DFT results

In2SbBi (11-20) (No. 160), film thickness 9.5 Å
functional: PW91
ionization energy: 4.2 eV

MgTiO3, atomically thin sheet
functional: r2SCAN meta-GGA
ionization energy: 5.5 eV

rock-salt PbSe (Fm-3m), (001) surface, 12.2 Å film
functional: RPBE
ionization energy: 4.3 eV

ZrGeO4 (100) (No. 65), film thickness 6.5 Å
functional: GGA-PBEsol
ionization energy: 8.0 eV

HfZrPtS6, atomically thin sheet
functional: HSE06@PBE
ionization energy: 6.9 eV

Hf2ZrS6 (No. 12), atomically thin sheet, 2-layer stack
functional: SCAN
ionization energy: 6.7 eV

PbSnO2 (No. 99), atomically thin sheet, 2-layer stack
functional: HSE06 hybrid DFT
remark: doubtful
ionization energy: 6.0 eV

Sb2SSeTe (No. 160), atomically thin sheet, layer count 1
functional: r²SCAN+rVV10
remark: doubtful
ionization energy: 5.7 eV

half-Heusler ScNiSb (110) (No. 216), film thickness 14.9 Å
functional: PBE0
ionization energy: 4.3 eV

SnPtSSe3 (No. 6), atomically thin sheet, 2-layer stack
functional: vdW-DF-cx
remark: doubtful
ionization energy: 5.5 eV

InScS3 (10-10) (No. 194), film thickness 14.4 Å
functional: rev-vdW-DF2
ionization energy: 5.8 eV

berndtite (SnS2) (No. 164), atomically thin sheet, 3-layer stack
functional: HSE06@PBE
ionization energy: 7.2 eV
experiment: SnS2 (P-3m1): ionisation energy = 6.54 eV

CdCl2 (No. 166), atomically thin sheet, 4-layer stack
functional: revPBE+D3(BJ)
ionization energy: 7.9 eV

InSb (110), film thickness 9.4 Å
functional: HSE03
ionization energy: 4.8 eV
experiment: ionisation energy = 4.77 eV (single crystal, (110) face, photoelectric threshold)

AlN (110) (No. 216), film thickness 4.6 Å
functional: GGA-PBEsol
ionization energy: 5.2 eV
experiment: AlN (P63mc): ionisation energy = 9.5 eV (air-exposed epitaxial film, unchanged after sputter and anneal, synchrotron ARUPS)

Ga2AsSb (11-20) (No. 160), film thickness 4.2 Å
functional: GGA-PBEsol
ionization energy: 5.0 eV